crystal, symmetry, theory, remark, E_f [eV per atom]
NbW3, Pm-3m, PBE, -, 0.49
AlAuHgO4, R3m, PBEsol+D3(BJ), doubtful: it includes the strain energy of another functional's geometry, -0.99
Mg2SbI, R3m, PBE+D3(BJ), -, -0.49
Fe2CoPd, P-6m2, rSCAN, doubtful: it includes the strain energy of another functional's geometry, 0.08
TaTiLaO6, P312, r2SCAN, doubtful: it includes the strain energy of another functional's geometry, -3.50
Na2LiOs2O6, R-3, MACE-MPA-0 (machine-learned potential), doubtful: it relaxed to a cell whose proportions differ from the given one's by over 8%, -1.42
AgCo, P-6m2, PBEsol, -, 0.46
Cd4MgO5, R3m, MACE-MPA-0 (machine-learned potential), -, -1.43
Mg2Cu3O5, Imm2, LDA, -, -1.40
PtCuSb, F-43m, SevenNet-l3i5 (machine-learned potential), -, -0.28
ZrNiLi2S4, P2/m, rSCAN, doubtful: it includes the strain energy of another functional's geometry, -1.30
Mo3WO8, P2/m, r2SCAN, -, -2.07
Ga2MoSc, Pmm2, PET-OMAD-S (machine-learned potential), -, -0.23
ReB2-type WB2, P63/mmc, PET-OMAD-S (machine-learned potential), -, -0.42
hexagonal Co2Ge, -, PBE, doubtful, -0.09
ZrFeLa2S6, Fm-3m, MACE-MPA-0 (machine-learned potential), -, -1.33